r2SCAN-D4/SMD//B3LYP-D4 predicts that Al-N bond breaking by HF2⁻(aq) in AlN modeled as an Al(OH)2(H2O)-NHAl(OH)2(H2O) cluster (3 additional explicit water molecules, 1 M etchant, pathway in which the metal first binds the incoming group) (remark: this method missed its lab check; includes the metal's uptake of water; the metal may hold too few waters; forms with a further bridge, which can be much lower, were left out) has a G(TS1) − G(separated reactants) for Al–F formation at 25 °C of 5.3 kJ mol⁻¹, a relative free energy ΔG of IM1 at 25 °C (bond still intact, new ligand other than water at the metal centre, separated reactants taken as zero) of -46.4 kJ mol⁻¹ and a G_rel(TS2) at 25 °C (Al–F bond making, isolated reactants = 0) of -29.3 kJ mol⁻¹. PBE0-D3(BJ)/SMD//B3LYP-D4 gives the aqueous cleavage of the B-O bond of BF2-OSi(OH)3 (a cluster model of borosilicate glass) by H2PO4⁻ (3 further explicit waters, etchant at 1 mol/L, associative path) (remark: this method missed its lab check; no saddle was found, so a constrained structure stands in for it) a G(TS1) − G(separated reactants) for B–O formation at 25 °C of 4.3 kJ mol⁻¹ and a relative Gibbs energy of TS2 at 25 °C (B-O cleavage and 2 H transfers, separated reactants set to zero) of 10.0 kJ mol⁻¹.